Formula  System  Functional  Remark  Result
near-interfacial V_O in an amorphous HfO₂/InGaZn₄O₇ bilayer, both layers amorphous  z = 0.6 Å into amorphous InGaZn₄O₇, with z = 0 at interface 1  r2SCAN  one site in one model; one charge is only metastable; a nearby site is lower; a lower state of another sort isn't counted; includes a wider rearrangement of the stack; a lower structure may be missing; the same calculation in HSE06 missed its lab check  trap energy ET − EV for the +2/+1 transition, with respect to the a-InGaZn₄O₇ valence band 2.33 eV
an O vacancy with added S near the interface of amorphous Al2O3 on amorphous InGaZn4O7  0.1 Å into the amorphous Al2O3 from interface 1  HSE06  one site in one model; a metastable level; the glass itself may hold the carrier; the defect moves or rebonds away from this site; its depth differs with its charge; this method missed its lab check  trap energy ET − EV for the +3/+2 transition, with respect to the a-InGaZn₄O₇ valence band 0.21 eV; trap energy ET − EV for the +2/+1 transition, with respect to the a-InGaZn₄O₇ valence band 2.36 eV